r2SCAN+U run on B1 Cr1 O4 Pb1 (Pnma), T = 300 K finished: lattice thermal conductivity within one 100 nm grain (a) = 2.6 W/(m K), lattice thermal conductivity within one 100 nm grain (b) = 5.4 W/(m K), lattice thermal conductivity within one 100 nm grain (c) = 3.6 W/(m K)